Calculated properties

compound	symmetry	method	remark	computed lowest direct bandgap [eV]
KYbS2	P6_3/mmc, no. 194	SCAN+rVV10	4f levels left out	3.482